Computed values

| crystal | method | remark | result |
|---|---|---|---|
| gas-phase reaction MoI4 → MoI3 + I | PBE0-D3(BJ) | not checked against measurements | reaction enthalpy at 298 K 221.4 kJ/mol; reaction entropy at 298 K and 1 bar 145 J/(mol K) |
| gas-phase reaction Al(CH3CH(CH3)O)(C2H5)2 → Al(CH3CH(CH3)O)(C2H5) + C2H5 | PBE0-D3(BJ) | not checked against measurements | reaction enthalpy at 298 K 301.4 kJ/mol; reaction entropy at 298 K and 1 bar 194 J/(mol K) |
| the gas-phase reaction WBr6 + H2O → WBr5(OH) + HBr | r2SCAN-D4//PBE0-D3(BJ) | not checked against measurements | reaction enthalpy at 298 K -6.8 kJ/mol |
| ligand-exchange pathway from BCl3 + Al(C2H5)3 to BCl2CH2CH3 + Al(C2H5)2Cl in the gas phase | CCSD(T)//ωB97X-D3(BJ) | not checked against measurements | reaction enthalpy at 298 K -127.3 kJ/mol |